Calculated properties

Calculations on Ge4P5N3 in #146 with DFT (PBEsol) yield a volume per atom of 13.9 Å³/atom.